compound, space group, case, method, result
monoclinic Al3CuCo2Ru2, P2/m, (001) in-plane biaxial strain of +3%, PBE, lattice constant a 5.996 Å; b 3.042 Å; c-axis lattice parameter 6.391 Å; theoretical density 7.464 g/cm^3; average nearest-neighbor distance 2.535 Å; distance from cobalt to the closest atom in its first coordination shell 2.517 Å
HfSnSe4, P-3m1, -0.8% biaxial strain in the (0001) plane, PBE+D3(BJ), lattice constant a 3.742 Å; c-axis lattice parameter 12.24 Å; theoretical density 6.859 g/cm^3; average nearest-neighbor distance 2.688 Å; distance from tin to the closest atom in its first coordination shell 2.703 Å; longest center-to-vertex distance in the Sn coordination polyhedron 2.703 Å